Calculated properties

Crystal; Space group; Case; experiment; Theory; ΔE_f [eV per atom]
ZrIBr; No. 11; ISPIN = 1; -; HSEsol; -1.27
BaPa2O6; R-3m; -; -; DFT (r2SCAN); -3.74
V6Pd; No. 148; -; -; DFT (PBE); 0.08
KPdCrF6; No. 216; -; -; r2SCAN+U+rVV10; -2.50
ZnNi(CN)2; No. 160; -; -; DFT (r2SCAN); 0.29
(C5H6S4Br)2(Br2)(Br3)2; No. 2; -; -; r2SCAN+D4; 0.00
Li2Co3MnO8; No. 166; -; -; r2SCAN+U; -1.61
Cs2LiCeI6; No. 225; -; -; r2SCAN+U; -1.71
Re3P; No. 121; -; -; DFT (PBE); -0.04
palladium(II) chloride (PdCl2); No. 164; -; PdCl2 (phase not stated): formation enthalpy -171.5 kJ/mol (298 K); DFT (PBE); -0.55
KSc(CO3)2; No. 174; -; -; r2SCANh; -2.23
NiAs-type ZrTe; P63/mmc; -; -; DFT (r2SCAN); -0.96
DyPd2Ga; No. 194; -; -; DFT (PBE); -0.89
SrThSnTe4; No. 24; -; -; r2SCAN+rVV10; -1.21
Ca2Ir2Ge; No. 71; -; -; DFT (r2SCAN); -0.64
Te2SO7; No. 31; -; -; DFT (r2SCAN); -1.20
Tl2InGaTe4; No. 121; -; -; DFT (r2SCAN); -0.47
lead bismuth oxybromide (PbBiO2Br); No. 123; -; -; r2SCAN+rVV10; -1.37
MoCo3B2; P6/mmm; -; -; DFT (r2SCAN); -0.07
RbVSe2; No. 70; -; -; r2SCAN+rVV10; -1.14
RbKLiAlF6; No. 216; -; -; DFT (PBE); -3.17
Heusler ErCu2In; -; -; -; DFT (PBE); -0.33
ScTiN2; No. 166; -; -; DFT (PBE); -1.82
SrLaCoFeO6; No. 146; -; -; r2SCAN+U; -2.40
NaBaAu; No. 189; -; -; DFT (PBE); -0.50
Na2TeBr6; No. 162; -; -; r2SCAN+rVV10; -0.96
TlBiGeS4; No. 14; -; -; r2SCAN+rVV10; -0.48
NaGdO2; I41/amd; -; -; DFT (r2SCAN); -2.95
RbAgHgTe2; No. 119; -; -; HSEsol; -0.55
Cs2PtCl5; No. 123; -; -; DFT (r2SCAN); -1.55
CaIn2Se4; R-3m; -; -; hybrid DFT (HSE06); -1.07
Mn3(BO3)2; R-3; -; -; r2SCAN+U; -2.35